Simulation summary

compound; space group; case; theory; remark; result
monoclinic hafnium oxide; P21/c; Si substituting for Hf neighboring Si substituting for Hf, total magnetic moment 1 μB for q = -1 and 0 μB for q = -2; HISS; "one charge is never the lowest (negative U); this method missed its lab check"; "transition level above valence band (-1/-2) 5.52 eV; transition level below conduction band (-1/-2) 1.06 eV"
HZO; Pc; interstitial N atom, spin magnetic moments of 0 and 1 μB in charge states +3 and +2, respectively, metastable in charge state +2; DD-r2SCAN; -; "transition level above valence band (+3/+2) 1.82 eV; transition level below conduction band (+3/+2) 4.51 eV"
ferroelectric strontium bismuth tantalate; -; Pt substituting for Ta; r2SCAN with HSE06 band edges; "spin-orbit coupling matters here, and is left out; less sure for a partly filled d or f shell; a lower state may be missing; the host's gap is unsure"; "transition level above valence band (-1/-3) 3.40 eV; transition level below conduction band (-1/-3) 0.37 eV"
orthorhombic antimony selenide; Pnma; Be substituting for Sb, Wyckoff position 4c, coordinated by 6 Se at an average distance of 2.95 Å; DD-RSH-CAM; this method missed its lab check; "transition level above valence band (+1/-1) 0.52 eV; transition level below conduction band (+1/-1) 0.85 eV"